DFT results

1. Br-doped CdTe (F-43m, 2.3×10²⁰ cm⁻³, 1.56% of Te sites substituted), ordered neutral dopants, undoped-host lattice (r2SCAN+rVV10), site sym. -43m: DFT-r2SCAN (remark: not checked against measurements) mean Br nearest-neighbour bond length 2.942 angstrom, off-site displacement of the bromine atom 0.00 angstrom, mean NN distance d_NN of the replaced atom (undoped host) 2.822 angstrom